Simulation summary

HSE run on MnNiLa2O6 (No. 14) finished: calculated least direct gap = 3.34 eV
HSE run on Pu2MgRb2Se6 (No. 12) finished: calculated least direct gap = 1.35 eV